Computed values

[r²SCAN0] HfZrSe2H4 in Pm (remark: doubtful: it includes the strain energy of another functional's geometry): ΔH_mix relative to HfSeH2 (R3m) and ZrSeH2 (R3m) = -0.465 meV/atom
[RPA@r²SCAN] Hf3ZrSe4H8 in R3m: ΔH_mix relative to HfSeH2 (R3m) and ZrSeH2 (R3m) = -0.354 meV/atom